DFT results

compound; space group; system; theory; remark; calculated electronic band gap [eV]
In6P2As3Sb; P2/m, #10; -; HSE06; -; 0.0
Ag4Pt3Rh4Pd; Cm, #8; -; HSE06; -; 0.0
TiHoGe; P4/nmm, #129; -; WC; -; 0.0
Al4InSb5; I-4m2, #119; -; HISS+SOC; -; 1.6
YNi4Ga2Al; R-3m; (11-20) surface, 6.0 Å film; HISS; -; 0.0
boron monoselenide; P-3m1, #164; 2D sheet, 2 layers; HSEsol; doubtful: the cell may not be fully relaxed; 3.2
Ni3PdTi2ZrP4; Pm, #6; -; HSE06; -; 0.0
CuIrO4 (110); I4_1md, #109; 4.4 Å film; HSE06; -; 0.0
PdRb2Cl3I (110); Amm2, #38; 6.2 Å film; HSE06; -; 2.8
LiZnCl3; Cmc21; sheet, 3 layers; r²SCAN+D3(BJ); -; 5.1
V3Mg2O8; C2/m, #12; -; HSE06; -; 2.0
Ti2W3; -; (0001) film, about 9 Å thick ({111} on the underlying cubic axes), with Ta for the outermost Ti; LDA; -; 0.0
AlV3Nb2; R-3m, #166; -; WC; -; 0.0
TaRh; -; (001) film, about 11 Å thick ({0001} on the underlying hexagonal axes), with Cu for the outermost Rh; HSE06; -; 0.0
ZrNaS2 (11-20); R-3m, #166; 5.4 Å film; r2SCAN; -; 0.0
Ga6N3PAs2; P31m, #157; -; r2SCAN; -; 0.0
Mo5V4 (110); C2/m, #12; 14.9 Å film; HSE06; -; 0.0
SrZnOTe; Cmc21; (100) surface, 6.4 Å film; HISS; -; 3.5
InScLa (001); P4/nmm, #129; 7.8 Å film; r2SCAN; -; 0.0
TiW2AgAl5; Fmm2; (010) surface, 20.2 Å film; PBEsol; -; 0.0
Mg2Pd3AuZn10; Cm; -; HSE12s+SOC; -; 0.0
Hg2Cu3NaGe2S8; C2, #5; -; HSE06; -; 1.3
molybdenum monoboride; -; film, in (100) orientation,, about 8 Å thick, with W for the outermost Mo; HSE06; -; 0.0
Sn2PdLa (100); Cmcm, #63; 6.7 Å film; r2SCAN; -; 0.0
Co5Cr; P1, #1; -; r2SCAN; doubtful; 0.0
ReMo4S9Te; Cm, #8; -; HSE06+D3(BJ); -; 0.0
Ga2STe2 (100); Imm2, #44; 10.3 Å film; HSE06; -; 2.3
GaInZn (001); C2/m, #12; 11.9 Å film; HSE03+SOC; -; 0.0
PbCaS2; P4/mmm, #123; -; HSE06; -; 1.1
YSiTe3; P-31m; sheet, 3 layers; HISS; -; 1.8
BiRu2Sc; -; film, in (110) orientation,, about 9 Å thick; HSE06; -; 0.0
Al3CuRu2 (110); P4/mmm, #123; 8.6 Å film; r2SCAN; -; 0.0